Computed values

With r2SCAN+rVV10, we obtain for a film of ZnO (10$\bar{1}$0) on RbAlF$_{4}$ (001), fit 2 a work of separation (WoS) of 0.273 J/m², a closest atomic contact across the interface of 2.81 Å and a dipole-induced potential shift at the interface of 0.682 eV.

Calculations on PtTe2 on MoSi2N4 with HSE06 with r2SCAN's spin-orbit shift yield a calculated energy gap of MoSi$_{2}$N$_{4}$ of 2.40 eV and a calculated energy gap of PtTe$_{2}$ of 0.646 eV.

With r²SCAN, we obtain for the CoNb/a-Al$_{2}$O$_{3}$ interface (remark: a learned potential made the glass) a vacuum work function of the electrode cleaved from the insulator of 3.74 eV and an unrelaxed W$_{sep}$ of 2.71 J/m².

Calculations on a film of Cu$_{3}$Au (100) on Mg$_{4}$Ta$_{2}$O$_{9}$ (0001), fit 2 with r2SCAN+rVV10 (remark: this method failed a lab check: work of separation) yield a work of separation (WoS) of 0.973 J/m².

Calculations on Er$_{3}$Si$_{5}$ on Cd$_{2}$SeTe (001) with r²SCAN yield a specific interfacial energy of -0.174 J/m².

Calculations on a film of Au (110) on Bi$_{2}$In$_{4}$S$_{9}$ (101), fit 3 with r2SCAN+rVV10 yield a closest atomic contact across the interface of 2.44 Å and a dipole-induced potential shift at the interface of 0.975 eV.

Calculations on P-4m2 AlInAs2(100) [zincblende (110)] on Fd-3m Gd2Ti2O7(110) with r2SCAN+rVV10 yield a work of separation (WoS) of 0.478 J/m², a closest atomic contact across the interface of 1.76 Å and a dipole-induced potential shift at the interface of 0.827 eV.

Calculations on a film of SrN$_{2}$O$_{6}$ (100) on NaCl (100) with r2SCAN+rVV10 yield a work of separation (WoS) of 0.182 J/m², a closest atomic contact across the interface of 2.45 Å and a dipole-induced potential shift at the interface of -0.0733 eV.

Calculations on a film of K$_{3}$OI (100) on Bi$_{2}$TeO$_{5}$ (100) with r2SCAN+rVV10 yield a work of separation (WoS) of 1.22 J/m², a closest atomic contact across the interface of 2.07 Å and a dipole-induced potential shift at the interface of -2.22 eV.

With r2SCAN+rVV10, we obtain for a film of SrCN$_{2}$ (01$\bar{1}$2) on Si (110), fit 2 a work of separation (WoS) of 0.990 J/m², a closest atomic contact across the interface of 1.87 Å and a dipole-induced potential shift at the interface of -3.39 eV.

Calculations on a film of Ag (110) on CaB$_{2}$O$_{4}$ (001) with r2SCAN+rVV10 yield a closest atomic contact across the interface of 2.45 Å and a dipole-induced potential shift at the interface of 1.07 eV.

Calculations on a film of Ni$_{3}$P (101) on MgTa$_{2}$O$_{6}$ (100) with r2SCAN+rVV10 yield a closest atomic contact across the interface of 1.84 Å and a dipole-induced potential shift at the interface of -0.512 eV.

With r2SCAN+rVV10 with HSE06 band edges, we obtain for F-43m ZnSe(111)B on Pnma SnSe(100), fit 2 a valence band offset E$_{v}$(ZnSe) − E$_{v}$(SnSe) of -0.414 eV and a conduction band offset E$_{c}$(ZnSe) − E$_{c}$(SnSe) of 0.944 eV.

Calculations on a film of Sb$_{2}$S$_{3}$ (100) on GaAs (100), fit 2 with r2SCAN+rVV10 with HSE06 band edges yield a valence band offset E$_{v}$(Sb$_{2}$S$_{3}$) − E$_{v}$(GaAs) of -1.47 eV and a conduction band offset E$_{c}$(Sb$_{2}$S$_{3}$) − E$_{c}$(GaAs) of -0.995 eV.

Calculations on the (11$\bar{2}$0) facet of GaFe$_{12}$Si$_{3}$ (space group R$\bar{3}$m) with r²SCAN yield a surface energy σ of 2.03 J/m².

With r2SCAN+rVV10 with HSE06 band edges, we obtain for a film of KSmS$_{2}$ (0001) on MgTe$_{2}$O$_{5}$ (010) (remark: 4f levels left out) a valence band offset E$_{v}$(KSmS$_{2}$) − E$_{v}$(MgTe$_{2}$O$_{5}$) of 2.72 eV and a conduction band offset E$_{c}$(KSmS$_{2}$) − E$_{c}$(MgTe$_{2}$O$_{5}$) of 2.54 eV.

Calculations on Sn$_{3}$GaHf$_{5}$ (space group P6$_{3}$/mcm) with r²SCAN yield a formation energy of -0.53 eV per atom.

Calculations on the Ti$_{2}$GaN (10$\bar{1}$0)/KLaS$_{2}$ (10$\bar{1}$4) contact with r2SCAN+rVV10 with HSE06 band edges (remark: this method failed a lab check: a barrier's change between two metals on one substrate) yield an electron Schottky barrier of 0.597 eV and a hole Schottky barrier of 2.85 eV.

With r2SCAN+rVV10, we obtain for P21/m TiS3(10-1) on F-43m GaP(110) a work of separation (WoS) of 0.606 J/m², a closest atomic contact across the interface of 2.08 Å and a dipole-induced potential shift at the interface of 0.510 eV.

Calculations on a film of Zr (0001) on tetragonal HfO$_{2}$ (101), fit 3 with r2SCAN+rVV10 (remark: this method failed a lab check: work of separation) yield a work of separation (WoS) of 2.17 J/m².

Calculations on a film of WP$_{2}$ (010) on KF (100) with r2SCAN+rVV10 (remark: this method failed a lab check: work of separation) yield a work of separation (WoS) of 0.218 J/m².

With r2SCAN+rVV10, we obtain for a film of AgGaS$_{2}$ (101) on AlInP$_{2}$ (100) [zincblende (110)] a work of separation (WoS) of 0.870 J/m², a closest atomic contact across the interface of 2.15 Å and a dipole-induced potential shift at the interface of 0.314 eV.

With r2SCAN+rVV10, we obtain for a film of BaWO$_{4}$ (101) on TiO$_{2}$ (101) (P4$_{2}$/mnm) a work of separation (WoS) of 0.877 J/m², a closest atomic contact across the interface of 1.94 Å and a dipole-induced potential shift at the interface of -2.05 eV.

With r2SCAN+rVV10, we obtain for P63/mmc WS2(0001) on P63/mmc MoTe2(0001), fit 2 a work of separation (WoS) of 0.315 J/m², a closest atomic contact across the interface of 3.61 Å and a dipole-induced potential shift at the interface of 0.0571 eV.